DFT results

## MgSnBi2 (space group I-42d)
r2SCAN meta-GGA results
calculated band gap: 0.00 eV

## Ca3 F4 S8 Sb4 Sr1 (space group P1)
r2SCAN+rVV10 results
ρ_calc: 4.02 g/cm^3
energy above the convex hull of competing phases: 4 meV/atom
cohesive energy per atom: 4.35 eV/atom

## Ga2 N4 Sn1 Zn1 (space group Pmn21)
r2SCAN meta-GGA results
enthalpy of formation: -0.36 eV/atom

## In1 K1 Si1 Te4 (space group I222), temperature: 300
r2SCAN meta-GGA results
LTC in the direction of easiest heat flow at 300 K from the phonon Boltzmann equation at the r2SCAN level: 1.67 W/m·K
isotope-pure κ_ph at T = 300 K, averaged over directions (BTE, r2SCAN): 0.81 W/m·K
τ_4ph⁻¹/τ_tot⁻¹ for heat-carrying modes (r2SCAN-BTE, T = 300 K): 19.9 %
cutoff MFP giving half of the total lattice thermal conductivity at 300 K by the BTE with the r2SCAN meta-GGA: 14.2 nm
κ_lat along the a axis at 300 K from the phonon Boltzmann equation in r2SCAN: 0.33 W/m·K
κ_lat,b (300 K, BTE, r2SCAN): 0.39 W/m·K

## In1 Os3 Y2 (space group R-3m)
revTPSS results
calculated band gap: 0.00 eV

## Sb3 Sc1 Te6 (space group R-3m)
HSE06+D3 results
net spin moment: 0.00 μB per atom

## YbFe3NiSb12 (space group R-3)
r2SCAN meta-GGA results
ρ_calc: 7.24 g/cm^3
energy above the convex hull of competing phases: 269 meV/atom
cohesive energy per atom: 2.91 eV/atom
density of states at the Fermi level: 0.47 per eV per atom

## Cd1 Cl4 Mg1 (space group P2/m)
HSE06+D3 results
calculated band gap: 5.37 eV

## chalcopyrite magnesium silicon arsenide (space group I-42d)
HSE06, with r2SCAN's spin-orbit correction results
calculated absorber energy bandgap (E_g) in the photodiode: 1.77 eV

## Al2 Bi1 La1 O6 (space group R3)
r2SCANh results
calculated E_g^dir: 4.82 eV
calculated SOC-corrected band gap: 4.05 eV
ρ_calc: 7.60 g/cm^3
energy above the convex hull of competing phases: 38 meV/atom

## GeSiO4 (space group Cmmm), temperature: 300, grain: 20
Boltzmann equation in r2SCAN results
κ_l,avg (300 K, phonon BTE, r2SCAN): 52.58 W/m·K
lowest directional κ_L at 300 K (r2SCAN, phonon BTE): 40.84 W/m·K
κ_ph anisotropy ratio (max/min, 300 K, r2SCAN-BTE): 1.68
mean ratio of phonon line width to phonon frequency at 300 K (DFT-BTE, r2SCAN): 0.70 %
wave-like tunneling fraction of the lattice thermal conductivity at 300 K from the Boltzmann transport equation with r2SCAN: 0.70 %
r2SCAN orientationally averaged lattice thermal conductivity κ_lat for 20 nm grains at 300 K: 15.0 W/m·K

## r-boron monosulfide
HSE06+D3 results
enthalpy of formation: -0.51 eV/atom